Calculations on layered perovskite Sr₂RuO₄ with rVV10 yield an enthalpy of formation of -2.33 eV atom⁻¹.